crystal  symmetry  method  excess enthalpy over a mechanical mixture of F-43m La5AgS8 and F-43m In5AgS8 [meV per atom]  Poisson's ratio (Hill)  polycrystalline longitudinal elastic wave velocity v_l [km s⁻¹]  polycrystalline shear wave velocity [km s⁻¹]  Debye temperature derived from elastic moduli [K]
La4InAgS8  F-43m  PET-OMAD-S (machine-learned potential)  12.22  0.403  3.958  1.597  178.2